Calculations on CaMnSb2 (P4/nmm) (+1.5% equibiaxial strain in (001)) with SevenNet-l3i5 (machine-learned potential) yield an atomic volume of 25.6 Å3/atom. With r2SCAN, we obtain for Cs4AsI (P4/mmm) (P2/m ordering, 67% unlike pairs) an atomic volume of 58.1 Å3/atom.